## Zn2SnO4 (P4122) with W on 6.25% of the Sn sites (7.7×10²⁰ cm⁻³), periodic array of neutral dopants, at the undoped r2SCAN lattice, no spin-orbit coupling
TASK on r2SCAN geometries results
remark: not checked against measurements; dopant states pin the Fermi level, so the carrier count is an estimate
mean energy of the third-lowest majority-spin W d level in the conduction band above the valence band edge: 4.03 eV
bottom of the third-lowest majority-spin W d level in the conduction band (above the valence band edge): 4.01 eV
top of the third-lowest majority-spin W d level in the conduction band (above the valence band edge): 4.05 eV
fractional occupation of the third-lowest majority-channel W d state in the conduction band: 0.0 %
share on W of the third-lowest majority-spin W d level in the conduction band: 73 %